DFT results

formula  case  method  remark  initial-state In 1s binding energy relative to the average for indium in the defect-free film [eV]  change in the atom's initial-state In 1s binding energy on introducing the defect [eV]
amorphous-phase InGaZnO4  In atom (bonded to 5 O; 2.27 Å from the defect) at an O vacancy (charge +2; the missing O was bonded to 3 In and 1 Zn; nearest metals Zn at 1.7 Å, In at 2.2 Å, In at 2.3 Å, Ga at 3.1 Å and Ga at 3.3 Å)  r²SCAN  not checked against measurements; a learned potential made the glass; includes a lasting rearrangement of the glass; without the cell's charged background, about 0.2 eV higher per unit of positive charge; with the core hole its sign may differ  0.28  -0.14